r2SCAN gives CaZn3Sn4O12 in Im-3 an electron density-of-states effective mass of 0.25 m_e, an electron effective density of states (Nc) at 300 K of 3.1e+18 cm⁻³, a splitting between the lowest and second-lowest conduction bands of 4.51 eV, a hole mass of 7.9 m_e, an effective hole mass for density of states calculations of 22 m_e and an effective density of states at the valence band edge at 300 K of 2.6e+21 cm⁻³.
r2SCAN gives Ba4B8TeO19 in Cc an electron density-of-states effective mass of 5.1 m_e, an electron effective density of states (Nc) at 300 K of 2.9e+20 cm⁻³, a splitting between the lowest and second-lowest conduction bands of 0.00 eV, a hole mass of 17 m_e, an effective hole mass for density of states calculations of 11 m_e and an effective density of states at the valence band edge at 300 K of 9.7e+20 cm⁻³.
r²SCAN+rVV10 predicts that BaThSb2 in R-3m has an electron density-of-states effective mass of 0.72 m_e, an electron effective density of states (Nc) at 300 K of 1.5e+19 cm⁻³, a splitting between the lowest and second-lowest conduction bands of 1.61 eV, a hole mass of 0.42 m_e, an effective hole mass for density of states calculations of 0.70 m_e and an effective density of states at the valence band edge at 300 K of 1.5e+19 cm⁻³.
r²SCAN+rVV10 gives MoSeS in P-6m2 an electron density-of-states effective mass of 2.0 m_e, an electron effective density of states (Nc) at 300 K of 6.9e+19 cm⁻³, a splitting between the lowest and second-lowest conduction bands of 0.90 eV, a hole mass of 0.84 m_e, an effective hole mass for density of states calculations of 0.84 m_e and an effective density of states at the valence band edge at 300 K of 1.9e+19 cm⁻³.
r²SCAN+U gives CuCoO2 delafossite an electron density-of-states effective mass of 2.9 m_e, an electron effective density of states (Nc) at 300 K of 1.2e+20 cm⁻³, a splitting between the lowest and second-lowest conduction bands of 1.28 eV, a hole mass of 3.7 m_e, an effective hole mass for density of states calculations of 28 m_e and an effective density of states at the valence band edge at 300 K of 3.7e+21 cm⁻³.
r²SCAN+rVV10 predicts that C14H10CuN2O8 in P-1 has an electron density-of-states effective mass of 9.1 m_e, an electron effective density of states (Nc) at 300 K of 6.9e+20 cm⁻³, an energy difference from the first conduction band to the next with the same spin of 0.39 eV, a separation between the spin-up and spin-down conduction band minima of 0.00 eV, an effective hole mass for density of states calculations of 21 m_e and an effective density of states at the valence band edge at 300 K of 2.4e+21 cm⁻³.
r²SCAN+U predicts that CeIn2GaI6 in R3 has an electron density-of-states effective mass of 17 m_e, an electron effective density of states (Nc) at 300 K of 1.8e+21 cm⁻³, an energy difference from the first conduction band to the next with the same spin of 0.00 eV, a separation between the spin-up and spin-down conduction band minima of 0.89 eV, a hole mass of 1.2 m_e and an effective hole mass for density of states calculations of 0.98 m_e.
r²SCAN+U gives SrCoRuO5 in C2/c an electron density-of-states effective mass of 0.99 m_e, an electron effective density of states (Nc) at 300 K of 2.5e+19 cm⁻³, an energy difference from the first conduction band to the next with the same spin of 0.11 eV, a separation between the spin-up and spin-down conduction band minima of 0.38 eV, a hole mass of 2.1 m_e and an effective hole mass for density of states calculations of 4.9 m_e.
r2SCAN gives La2N2S in C2/c an electron density-of-states effective mass of 0.61 m_e, an electron effective density of states (Nc) at 300 K of 1.2e+19 cm⁻³, a splitting between the lowest and second-lowest conduction bands of 0.54 eV, a hole mass of 0.74 m_e, an effective hole mass for density of states calculations of 2.6 m_e and an effective density of states at the valence band edge at 300 K of 1e+20 cm⁻³.
r2SCAN gives Ca2TiO4 in Fddd an electron density-of-states effective mass of 0.70 m_e, an electron effective density of states (Nc) at 300 K of 1.5e+19 cm⁻³, a splitting between the lowest and second-lowest conduction bands of 0.91 eV, a hole mass of 3.3 m_e, an effective hole mass for density of states calculations of 5.2 m_e and an effective density of states at the valence band edge at 300 K of 2.9e+20 cm⁻³.
r²SCAN+U predicts that Zn2V3O8 in C2/m has an electron density-of-states effective mass of 12 m_e, an electron effective density of states (Nc) at 300 K of 9.9e+20 cm⁻³, an energy difference from the first conduction band to the next with the same spin of 0.24 eV, a hole mass of 8.0 m_e, an effective hole mass for density of states calculations of 10 m_e and an effective density of states at the valence band edge at 300 K of 8.5e+20 cm⁻³.
r²SCAN+U predicts that LiLa2WO6 in P21/c has an electron density-of-states effective mass of 4.9 m_e, an electron effective density of states (Nc) at 300 K of 2.7e+20 cm⁻³, an energy difference from the first conduction band to the next with the same spin of 0.11 eV, a hole mass of 15 m_e, an effective hole mass for density of states calculations of 14 m_e and an effective density of states at the valence band edge at 300 K of 1.3e+21 cm⁻³.
r²SCAN+U gives MgFeF6 in P-1 an electron density-of-states effective mass of 9.2 m_e, an electron effective density of states (Nc) at 300 K of 7e+20 cm⁻³, an energy difference from the first conduction band to the next with the same spin of 1.82 eV, a hole mass of 23 m_e, an effective hole mass for density of states calculations of 18 m_e and an effective density of states at the valence band edge at 300 K of 1.9e+21 cm⁻³.
r²SCAN+rVV10 gives C17H20N2 in P21 an electron density-of-states effective mass of 15 m_e, an electron effective density of states (Nc) at 300 K of 1.5e+21 cm⁻³, a splitting between the lowest and second-lowest conduction bands of 0.00 eV, a hole mass of 20 m_e, an effective hole mass for density of states calculations of 10 m_e and an effective density of states at the valence band edge at 300 K of 8.2e+20 cm⁻³.
r²SCAN+rVV10 gives CsCuCl2F in Fmmm an electron density-of-states effective mass of 3.3 m_e, an electron effective density of states (Nc) at 300 K of 1.5e+20 cm⁻³, an energy difference from the first conduction band to the next with the same spin of 0.39 eV, a hole mass of 0.90 m_e, an effective hole mass for density of states calculations of 1.5 m_e and an effective density of states at the valence band edge at 300 K of 4.4e+19 cm⁻³.
r²SCAN+U predicts that TiVO3 in R3c has an electron density-of-states effective mass of 10 m_e, an electron effective density of states (Nc) at 300 K of 8.1e+20 cm⁻³, an energy difference from the first conduction band to the next with the same spin of 0.00 eV, a hole mass of 2.8 m_e, an effective hole mass for density of states calculations of 3.3 m_e and an effective density of states at the valence band edge at 300 K of 1.5e+20 cm⁻³.
r²SCAN+U predicts that Cr4OF11 in P1 has an electron density-of-states effective mass of 25 m_e, an electron effective density of states (Nc) at 300 K of 3.1e+21 cm⁻³, an energy difference from the first conduction band to the next with the same spin of 1.67 eV, an effective hole mass for density of states calculations of 23 m_e, an effective density of states at the valence band edge at 300 K of 2.7e+21 cm⁻³ and a splitting between the top valence band and the next same-spin band of 0.38 eV.
r²SCAN+rVV10 gives C17H13ClO2 in P21 an electron density-of-states effective mass of 5.8 m_e, an electron effective density of states (Nc) at 300 K of 3.5e+20 cm⁻³, a splitting between the lowest and second-lowest conduction bands of 0.00 eV, a hole mass of 4.9 m_e, an effective hole mass for density of states calculations of 4.7 m_e and an effective density of states at the valence band edge at 300 K of 2.6e+20 cm⁻³.
r²SCAN+U gives ZnCo4O8 in C2/m an electron density-of-states effective mass of 7.9 m_e, an electron effective density of states (Nc) at 300 K of 5.5e+20 cm⁻³, an energy difference from the first conduction band to the next with the same spin of 0.43 eV, a hole mass of 2.5 m_e, an effective hole mass for density of states calculations of 2.6 m_e and an effective density of states at the valence band edge at 300 K of 1e+20 cm⁻³.
r²SCAN+rVV10 predicts that Cs2TlI5 in I4mm has an electron density-of-states effective mass of 0.31 m_e, an electron effective density of states (Nc) at 300 K of 4.3e+18 cm⁻³, a splitting between the lowest and second-lowest conduction bands of 3.04 eV, a hole mass of 1.2 m_e, an effective hole mass for density of states calculations of 4.2 m_e and an effective density of states at the valence band edge at 300 K of 2.2e+20 cm⁻³.
r²SCAN+rVV10 predicts that NaCuMnTe2 in P3m1 has an electron density-of-states effective mass of 3.2 m_e, an electron effective density of states (Nc) at 300 K of 1.4e+20 cm⁻³, an energy difference from the first conduction band to the next with the same spin of 0.00 eV, a hole mass of 0.59 m_e, an effective hole mass for density of states calculations of 1.0 m_e and an effective density of states at the valence band edge at 300 K of 2.5e+19 cm⁻³.
r2SCAN predicts that Cs8HfMo6O24 in C2/m has an electron density-of-states effective mass of 9.5 m_e, an electron effective density of states (Nc) at 300 K of 7.4e+20 cm⁻³, a splitting between the lowest and second-lowest conduction bands of 0.00 eV, an effective hole mass for density of states calculations of 13 m_e, an effective density of states at the valence band edge at 300 K of 1.1e+21 cm⁻³ and an energy offset between the first and second valence bands of 0.07 eV.
r²SCAN+rVV10 predicts that Cs2HfBrCl5 in I4mm has an electron density-of-states effective mass of 6.6 m_e, an electron effective density of states (Nc) at 300 K of 4.3e+20 cm⁻³, a splitting between the lowest and second-lowest conduction bands of 0.00 eV, a hole mass of 1.9 m_e, an effective hole mass for density of states calculations of 3.5 m_e and an effective density of states at the valence band edge at 300 K of 1.6e+20 cm⁻³.
r2SCAN gives BiPtF7 in P21/c an electron density-of-states effective mass of 2.5 m_e, an electron effective density of states (Nc) at 300 K of 1e+20 cm⁻³, a splitting between the lowest and second-lowest conduction bands of 0.00 eV, a hole mass of 10 m_e, an effective hole mass for density of states calculations of 14 m_e and an effective density of states at the valence band edge at 300 K of 1.3e+21 cm⁻³.
r2SCAN predicts that K2(SH)(SeH) in Pm has an electron density-of-states effective mass of 0.41 m_e, an electron effective density of states (Nc) at 300 K of 6.6e+18 cm⁻³, a splitting between the lowest and second-lowest conduction bands of 0.51 eV, a hole mass of 1.9 m_e, an effective hole mass for density of states calculations of 2.7 m_e and an effective density of states at the valence band edge at 300 K of 1.1e+20 cm⁻³.
r²SCAN+rVV10 gives Ba2ZnTe2F2 in P-4m2 an electron density-of-states effective mass of 0.35 m_e, an electron effective density of states (Nc) at 300 K of 5.3e+18 cm⁻³, a splitting between the lowest and second-lowest conduction bands of 0.46 eV, a hole mass of 1.0 m_e, an effective hole mass for density of states calculations of 3.8 m_e and an effective density of states at the valence band edge at 300 K of 1.8e+20 cm⁻³.
r2SCAN predicts that In6TeO12 in R-3 has an electron density-of-states effective mass of 0.21 m_e, an electron effective density of states (Nc) at 300 K of 2.5e+18 cm⁻³, a splitting between the lowest and second-lowest conduction bands of 3.63 eV, a hole mass of 8.8 m_e, an effective hole mass for density of states calculations of 14 m_e and an effective density of states at the valence band edge at 300 K of 1.4e+21 cm⁻³.
r²SCAN+rVV10 predicts that C10H12O3 in P-1 has an electron density-of-states effective mass of 5.4 m_e, an electron effective density of states (Nc) at 300 K of 3.1e+20 cm⁻³, a splitting between the lowest and second-lowest conduction bands of 0.07 eV, a hole mass of 6.9 m_e, an effective hole mass for density of states calculations of 7.3 m_e and an effective density of states at the valence band edge at 300 K of 4.9e+20 cm⁻³.
r²SCAN+U+rVV10 predicts that Tl3MnBr6 in P-1 has an electron density-of-states effective mass of 1.1 m_e, an electron effective density of states (Nc) at 300 K of 2.8e+19 cm⁻³, an energy difference from the first conduction band to the next with the same spin of 0.02 eV, a hole mass of 2.4 m_e, an effective hole mass for density of states calculations of 3.3 m_e and an effective density of states at the valence band edge at 300 K of 1.5e+20 cm⁻³.
r²SCAN+rVV10 gives Y7FeBr12 in P-1 an electron density-of-states effective mass of 5.1 m_e, an electron effective density of states (Nc) at 300 K of 2.9e+20 cm⁻³, an energy difference from the first conduction band to the next with the same spin of 0.00 eV, a separation between the spin-up and spin-down conduction band minima of 0.03 eV, a hole mass of 2.3 m_e and an effective hole mass for density of states calculations of 1.7 m_e.
r2SCAN predicts that SrLa2O4 in Cmcm has an electron density-of-states effective mass of 0.94 m_e, an electron effective density of states (Nc) at 300 K of 2.3e+19 cm⁻³, a splitting between the lowest and second-lowest conduction bands of 0.17 eV, a hole mass of 2.3 m_e, an effective hole mass for density of states calculations of 5.5 m_e and an effective density of states at the valence band edge at 300 K of 3.3e+20 cm⁻³.
r²SCAN+U gives Co2Te3O7(SeO3) in Pnma an electron density-of-states effective mass of 2.4 m_e, an electron effective density of states (Nc) at 300 K of 9.6e+19 cm⁻³, an energy difference from the first conduction band to the next with the same spin of 0.02 eV, a hole mass of 5.0 m_e, an effective hole mass for density of states calculations of 3.7 m_e and an effective density of states at the valence band edge at 300 K of 1.8e+20 cm⁻³.